First-principles data

Formula & Symmetry & Case & Theory & Remark & Result \\
\hline
AgInAu2Sn & #156 & (10-10) biaxial strain, ε = +1.2% & PBE & doubtful & strain energy 0.727 meV per atom \\
TlBiS2 & #166 & (0001) biaxial strain, ε = -0.75% & WC & - & strain energy 0.748 meV per atom; average of the two in-plane principal stresses (tension taken as positive) -0.573 GPa \\